First-principles data

## ScVPd2Sn2 [I-42d]
DFT-r2SCAN results
formation energy: -0.5 eV per atom